{"compound": "Pt2PdIn4", "space_group": "R-3m", "system": "(10-11) surface, 7.2 Å film", "method": "HISS", "remark": "doubtful: the k-mesh, or the interpolation on it, may be too coarse", "DOS within ~0.2 eV of EF [states/eV per atom]": 0.357}
{"compound": "CsCl-type LaAg", "space_group": "Pm-3m", "system": "(110) surface, 10.6 Å film", "method": "MACE-MPA-0 (machine-learned potential)", "surface energy [J m-2]": 0.70}
{"compound": "TiW7", "space_group": "P-4m2, tetragonal", "method": "PBEsol", "DOS within ~0.4 eV of EF [states/eV per atom]": 0.652}
{"compound": "TaPtAl", "space_group": "F-43m, cubic", "method": "PBEsol", "bulk modulus K [GPa]": 189}
{"compound": "rhombohedral Ba2BiTaO6", "system": "substitutional Se on the Ta site, 1 of 4 replaced", "method": "PBEsol", "remark": "doubtful", "M_tot per cell [μB]": 0.107, "largest single-site spin moment (m_max) [μB]": 0.028}
{"compound": "Hf3Rh2NiGa3", "space_group": "P31m, trigonal", "system": "neutral Ga-on-Hf antisite, 27-site supercell, all Δμ = 0 relative to the elemental phases", "method": "PET-MAD-S 1.6 (machine-learned potential)", "formation enthalpy [eV]": 1.46}
{"compound": "BaVNiP2", "space_group": "I-4m2", "system": "(100) surface, 7.7 Å film", "method": "PBEsol+DMFT", "largest screened d-shell local moment in the paramagnetic phase [μB]": 2.028, "maximum short-time (τ = 0) d-shell moment [μB]": 2.558}
{"compound": "Ca2Rh", "space_group": "Fm-3m", "system": "Pb substituting for Rh, 1 in 16", "method": "OFR2", "remark": "doubtful: it includes the strain energy of another functional's geometry", "substitution energy [eV]": -1.44}
{"compound": "cinnabar (HgS)", "system": "substitutional Cr on the Hg site, 1 of 12 replaced", "method": "HISS", "calculated maximum bandgap in the neighbourhood of the Fermi energy [eV]": 2.182, "calculated HOMO-LUMO energy gap ΔEHL [eV]": 2.182, "M_tot per cell [μB]": 4, "largest single-site spin moment (m_max) [μB]": 3.586, "experiment": "undoped HgS (P3121): band gap 2.1 eV (red form)"}
{"compound": "Ca4PBr5", "space_group": "C2/m, monoclinic", "method": "MACE-MPA-0 (machine-learned potential)", "wavenumber of the lowest-lying optical phonon at the Brillouin zone centre (negative if imaginary) [cm⁻¹]": 44.34}
{"compound": "SrSeO3", "space_group": "Pnma", "system": "(100) surface, 12.5 Å film", "method": "r2SCAN", "VBM depth below vacuum [eV]": 5.78}
{"compound": "Sn3TeSeS4", "system": "sheet", "method": "LDA", "remark": "doubtful", "VBM depth below vacuum [eV]": 6.15}
{"compound": "SrPtAl2", "space_group": "R-3m, rhombohedral", "system": "(10-10) facet, slab thickness = 9.9 Å", "method": "SOGGA", "E_vac − EF [eV]": 3.07}
{"compound": "Zr3TaN2", "space_group": "Cmcm, orthorhombic", "method": "SevenNet-0 (machine-learned potential)", "volume [A^3/atom]": 15.6}
{"compound": "Pt2PdSn6", "space_group": "P-3m1, trigonal", "system": "(10-10) facet, slab thickness = 15.7 Å", "method": "r2SCAN", "E_vac − EF [eV]": 4.46}
{"compound": "Rb2Ti6O13", "space_group": "C2/m, monoclinic", "system": "neutral O self-interstitial, 42 atoms per supercell", "method": "HSE06", "maximum atomic displacement in the host lattice [Å]": 0.693}
{"compound": "CoSe", "system": "substitutional As on the Se site in a sheet, 1 of 18 replaced", "method": "PET-OMat-S (machine-learned potential)", "substitution energy [eV]": 0.49}
{"compound": "Sr2La4Sn3O2", "space_group": "I4/mmm, tetragonal", "system": "(101) facet, slab thickness = 4.8 Å", "method": "HISS+SOC", "electron affinity (EA) [eV]": 2.05}
{"compound": "Mg3VRh4", "space_group": "R-3m, rhombohedral", "system": "(10-10) facet, slab thickness = 3.7 Å", "method": "HISS", "calculated bandgap energy [eV]": 0.00}
{"compound": "AgHg2AlSe4", "space_group": "I-42m, tetragonal", "system": "(100) facet, slab thickness = 6.0 Å", "method": "HSE06", "electron affinity (EA) [eV]": 3.85}
{"compound": "211 MAX phase Hf2AlC", "method": "PET-MAD-S 1.6 (machine-learned potential)", "volume [A^3/atom]": 16.3}
{"compound": "Sr2Ag2PBi", "space_group": "P3m1, trigonal", "system": "(11-20) facet, slab thickness = 9.3 Å", "method": "HSE06", "electron affinity (EA) [eV]": 2.93}
{"compound": "LaIrAl3", "space_group": "I4mm, tetragonal", "system": "(100) facet, slab thickness = 10.7 Å", "method": "vdW-DF-C09", "E_vac − EF [eV]": 3.59}
{"compound": "MgHg2Zn2Te5", "space_group": "I-4m2", "system": "Al substituting for Mg, 1 in 5", "method": "r2SCAN", "a [Å]": 4.489, "c-axis length [Å]": 32.12, "⟨dNN⟩ (dopant site, 4-fold coordination) [Å]": 2.661, "ΔV/V (per-atom volumes) [%]": 0.293}